Computed values

harmonic transition-state theory on RPBE//rev-vdW-DF2 predicts that H loss from adsorbed CH$_{3}$C(CH$_{3}$)NC to give CH$_{3}$C(CH$_{2}$)NC* and H* on the Ni/Si termination of NiSi(111) in the presence of preadsorbed Si (13.0 atoms nm⁻²) (1.16 nm² cell) has a log10(k$_{1}$/s⁻¹), forward step, T = 200 °C of 3.8, a log10(k$_{1}$/s⁻¹), forward step, T = 300 °C of 5.2 and a log10(k$_{1}$/s⁻¹), forward step, T = 400 °C of 6.2. HSE06 on r2SCAN geometries gives a metal with a share of the trapped electrons at an O vacancy (charge 0) in amorphous 3:1:1 indium-gallium-zinc oxide (remark: such values missed their lab check, which had only other elements; a learned potential made the glass; some sites may ionize in a larger cell; some sites include a lasting rearrangement of the glass) an average absolute ¹¹⁵In quadrupole coupling constant C_Q over 20 sites occupied by In of 241 MHz, a min abs(C_Q) for ¹¹⁵In over 20 sites where that atom is In of 135 MHz, a maximum magnitude of the ¹¹⁵In quadrupolar coupling constant C_Q over 20 In sites of 461 MHz, a 1σ width of the distribution of indium-115 quadrupolar coupling (C_Q) magnitudes over 20 In sites of 88 MHz, an absolute value of C_Q(¹¹⁵In), averaged over the 15 sites with 4-fold oxygen coordination of 235 MHz and an absolute value of C_Q(¹¹⁵In), averaged over the 3 sites with 5-fold oxygen coordination of 174 MHz. r2SCAN gives a chromium substitutional on scandium (Cr$_{\mathrm{Sc}}$) in ScAl$_{7}$N$_{8}$ (#8) (an ordered alloy) a QTAIM charge of the Cr atom with the defect in the +3 charge state of 1.91 e, a QTAIM charge of the Cr atom with the defect in the +2 charge state of 1.84 e, a QTAIM charge of the Cr atom with the defect in the +1 charge state of 1.75 e, a QTAIM charge of the Cr atom with the defect in the 0 charge state of 1.58 e, a QTAIM charge of the Cr atom with the defect in the -1 charge state of 1.28 e and a QTAIM charge of the Cr atom with the defect in the -2 charge state of 0.88 e. r2SCAN+rVV10 predicts that single Ni atom on free-standing ML 1T-HfS$_{2}$ with a top-bottom S vacancy pair at the shortest possible separation (where it lands) (remark: this method missed its lab check) has a vertical distance from the sheet midplane of 1.00 Å. ωB97X-D3(BJ) predicts that the reactant complex of the gas-phase reaction Si(OCH3)3(CH2CH2CH3) + HOSiH2OSiH2OH → Si(OCH3)2(CH2CH2CH3)(OSiH2OSiH2OH) + CH3OH (singlet; path: proton relay through the neighboring OH; second reactant: a molecular model of a pair of neighbouring silanols; surface modeled: silica) has an entropy minus the summed entropies of the isolated reactants, all at 1 bar and 298 K of -190.6 J/(mol K) and an overall charge on the first reactant's atoms by Hirshfeld (stockholder) partitioning of 0.20 e. scalar-relativistic r2SCAN predicts that an isolated neutral Cr–Zn atom pair (lowest electronic state found) has a highest occupied molecular orbital energy at a separation of 0.6 Å of -2.75 eV, a highest occupied molecular orbital energy at a separation of 0.7 Å of -3.92 eV, a highest occupied molecular orbital energy at a separation of 0.8 Å of -4.40 eV, a highest occupied molecular orbital energy at a separation of 0.9 Å of -4.20 eV, a highest occupied molecular orbital energy at a separation of 1 Å of -3.39 eV and a highest occupied molecular orbital energy at a separation of 1.1 Å of -3.37 eV. LAK + Landauer transport gives C solute occupying an interstitial site at a Σ75 (3 $\bar{4}$ 0)/(2 $\bar{1}$1 10) asymmetric boundary in bcc Mo, θ = 52.2° (site ranked 42 of 140 from the most stable by a learned potential, 0.67 solute atoms per nm²) (remark: the same calculation in r2SCAN missed its lab check on pure metals' clean boundaries) an additional specific resistance due to the solute of 0.035 fΩ m², an area-specific resistance of 1.03 fΩ m², a mean electron reflection probability for incidence from the (3 $\bar{4}$ 0) grain of 54.4 %, a mean electron reflection probability for incidence from the (2 $\bar{1}$1 10) grain of 53.6 % and a specific Landauer conductance (per unit area) of 0.5226 ×10¹⁵ S/m². rev-vdW-DF2 gives O$_{2}$ adsorbed on the Si-terminated NiSi$_{2}$(111) surface (remark: some starts fell apart, so it may be short-lived) a shortest O–Si bond length between adsorbate and surface of 1.68 Å and a d(O–O) in the adsorbate of 1.62 Å. r2SCAN predicts that a Ga atom (bonded to 4 O; 3.97 Å from the defect) at interstitial H (charge -1; as a hydroxyl; nearest metals Ga at 2.4 Å, Ga at 2.5 Å, In at 2.6 Å, Ga at 2.7 Å and In at 2.9 Å) in amorphous 1:4:1 indium-gallium-zinc oxide (remark: not checked against measurements; a learned potential made the glass; metals trap two of the electrons, and in HSE06 such forms are almost never as stable as charge +1; includes a lasting rearrangement of the glass; without the cell's charged background, about 0.2 eV higher per unit of positive charge; with the core hole its sign may differ) has a Ga 1s XPS binding energy shift (initial-state approximation) referenced to the mean of all Ga sites in the defect-free film of -0.70 eV and a Ga 1s binding energy shift in the initial-state approximation, relative to the same atom without the defect of -0.59 eV. ωB97M-V/SMD//B3LYP-D4 with no outer waters gives [Au(C$_{2}$H$_{7}$NO)(H$_{2}$O)]+ in water (linear, singlet, ligand bound by 1 amine N, protonated at alcohol O; ligand, in any protonation state: ethanolamine) an IAO charge on Au of 0.52 e, an intrinsic atomic orbital charge on the ethanolamine ligand of 0.31 e, an IAO charge on the water ligand of 0.18 e and a highest IAO charge on any H atom of 0.453 e. r2SCAN gives tetragonal P42/nmc HfO$_{2}$ co-doped with Nb on 6.25% of cation sites and N on 3.12% of anion sites (stress-free, one quasi-random Hf30Nb2O62N2 cell) (remark: not checked against measurements; the tetragonal cell is distorted, and is tetragonal only on average; the cell is held, and may deform if free) an average high-frequency dielectric constant ε$_{∞}$ of 4.87. r2SCAN gives an O atom (bonded to 1 In, 1 Ga and 1 Zn; to 1 In, 1 Ga and 2 Zn without the defect; 2.42 Å from the defect) at an O vacancy holding one H (charge +1; as H on metal; the missing O was bonded to 3 In and 1 Ga; nearest metals In at 2.2 Å, Ga at 2.3 Å, In at 2.3 Å, In at 2.7 Å and Ga at 3.6 Å) in amorphous InGaZnO4 (remark: not checked against measurements; a learned potential made the glass; without the cell's charged background, about 0.2 eV higher per unit of positive charge; with the core hole its sign may differ) an O 1s XPS binding energy shift (initial-state approximation) referenced to the mean of all O sites in the defect-free film of -0.07 eV and an O 1s binding energy shift in the initial-state approximation, relative to the same atom without the defect of 0.14 eV. DLPNO-CCSD(T)/CBS//B3LYP-D4 plus ωB97M-V/SMD solvation predicts that aqueous-phase oxidation of SiF$_{3}$-H at the Si-H bond by the HO$_{2}$⁻ anion (3 further explicit waters, etchant at 1 mol/L, multistep oxidation) (remark: this method missed its lab check; the change with temperature is unreliable) has a log10 of the per-bond transition state theory rate in s⁻¹ at 80 °C in 1 M etchant of 3.4. HSE06 gives Tc on Si's site in diamond cubic Si (Fd-3m) (in its lowest form at each charge) a relaxation volume of the defect with charge -1, electron chemical potential at the VBM of -0.4 Å^3, a relaxation volume ΔV$_{rel}$ of the -1 charge state, Fermi energy at the conduction band edge of 2.4 Å^3, a biaxial strain coefficient of the formation energy ((001) plane, tensile strain positive) in charge state -1, Fermi energy at the valence-band maximum of 3 meV/% and a ∂E$_{form}$/∂ε for [110] uniaxial loading with free lateral relaxation, tensile strain positive, charge -1, Fermi energy at the VBM of 1 meV/%. r2SCAN gives a carbon interstitial (C$_{\mathrm{i}}$) in Ru$_{2}$Si (#62) a relaxation volume V$_{rel}$ calculated with a supercell of 192 lattice sites of 8.3 Å^3, a shortest defect–Si distance of 1.87 Å and a QTAIM charge of the C defect atom of -1.35 e. harmonic transition-state theory on r2SCAN+rVV10//rev-vdW-DF2 gives the reaction CH3N(C)CHCHN(CH2)CH2* → CH2N(CH2)CHCH* + CH3NC* on Ni-terminated δ-Ni2Si(100) (axes b < a < c) (remark: the same calculation in rev-vdW-DF2 missed its lab check on barriers) a log10(k$_{1}$/s⁻¹), forward step, T = 200 °C of -1.5, a log10(k$_{1}$/s⁻¹), forward step, T = 300 °C of 1.1, a log10(k$_{1}$/s⁻¹), forward step, T = 400 °C of 2.9 and a log10 k$_{b}$ (s⁻¹ per site, unit coverages) at 300 °C of -3.4. HSE06 gives K on W's site in 2H-WS2 (P63/mmc) a d$_{NN}$(K–S) at q = 0 of 2.58 Å, a displacement of K from the lattice site in charge state 0 of 0.46 Å, a d$_{NN}$(K–S) at q = -1 of 2.62 Å, a displacement of K from the lattice site in charge state -1 of 0.25 Å, a d$_{NN}$(K–S) at q = -2 of 2.65 Å and a displacement of K from the lattice site in charge state -2 of 0.03 Å. ωB97M-V//ωB97X-D3(BJ) predicts that the product complex of the gas-phase abstraction TaBr5 + SiCl3 → TaBr4 + SiBrCl3 (doublet) (remark: not checked against measurements; strong spin-orbit coupling is left out) has a relative enthalpy ΔH at 298 K (isolated reactants taken as zero) of -120.5 kJ mol⁻¹. HSE06-D3(BJ)//r2SCAN+rVV10 gives the reaction Sn(acac)3* + F* + Sn(acac)2(g) → Sn(acac)4* + SnF(acac)(g) at a top Sn atom (originally bonded to 5 O and 1 F) on fluorinated (110) face of rutile-phase SnO$_{2}$ carrying 9.3 fluorine atoms per square nanometer (1.29 nm² cell) (remark: not checked against measurements; a state may be metastable; crowded by its periodic images; sensitive to the slab's thickness) a reaction energy for uptake of the ligand of 1.01 eV. r2SCAN ΔSCF predicts that a vacancy of O next to a vacancy of O in ZrSiO4 (I41/amd) (charge 0, atom: Zr with 6 O at 2.12 to 2.32 Å, 2.2 Å from the defect) (remark: such values missed their lab check, which had only other elements) has a ΔBE(Zr 3d) vs. defect-free bulk of -1.51 eV, an initial-state term of ΔE$_{B}$(Zr 3d) (defective minus perfect crystal) of -0.73 eV and a final-state relaxation contribution to the Zr 3d BE shift from the perfect-lattice value of -0.78 eV. r2SCAN+rVV10 gives 180° domain wall on (010) in ferroelectric orthorhombic Pca2_1 HfO$_{2}$ with Si substituted for Hf at the wall (with the tetragonal pattern kept and the polar layers in register, at -1% biaxial strain across the polar axis, charge 0, defect at (0, 0, 0) of the non-polar parent's cell, one defect per 53 Å² of wall, wall moving with oxygen staying in its cation tetrahedron) (remark: not checked against measurements; the wall slides freely from some places) a largest overall uphill energy for the domain wall to get past the defect, easier of the two directions of 1.007 eV and a maximum cumulative energy rise as the domain wall passes the defect, harder direction of 1.065 eV. r2SCAN+rVV10 predicts that a surface Al atom (bonded to 2 F and O, and to C of the adsorbate; level with the adsorbate-free surface's top heavy atom) beside reacted InMe3 (split into C2H6In (on F) and CH3 (on Al)) on amorphous Al2O3 with 7.2 F per nm² (coverage 0.90 per nm²) (remark: one small patch, and a learned potential made the glass; the surface is metastable, as it has a lower form; other products may be lower) has a shortest Al–F bond length of 1.73 Å, a length of the longest aluminum–fluorine bond of 1.79 Å, a bond distance R(Al–O) of 1.75 Å and a r(Al_surf–C_ads) of 1.94 Å. optB88-vdW//rev-vdW-DF2 gives the reaction CNH* → CN* + H* on Si-terminated Mo3Si(110) (remark: the same calculation in rev-vdW-DF2 missed its lab check) a forward barrier E$_{a}$,fwd, referenced to the adsorbed reactant of 0.94 eV. transition-state theory on r2SCAN+rVV10 gives the reaction [C4H9S]* + Ru(EtCp)(dmpd) → dmpd* + [C4H9S]Ru(EtCp) (Ru(EtCp)(dmpd) = (2,4-dimethylpentadienyl)(ethylcyclopentadienyl)ruthenium) at a full inhibitor layer of butanethiol (bound by BuSH → C4H9S* + ½ H2; 5.6 per nm²), less one molecule per cell, on bare TiN(100) (1.78 nm² cell, gas at 10 Pa) (remark: not checked against measurements; from a constrained structure, not a true saddle; its electronic state is in doubt; the final products' energy is unknown; the reference layer relaxed to a lower form; with estimated vibrations) a log10 of net reaction events per site per second at 150 °C, disregarding competing reactions of -63.6, a log10 of net reaction events per site per second at 250 °C, disregarding competing reactions of -51.8 and a log10 of net reaction events per site per second at 350 °C, disregarding competing reactions of -43.7.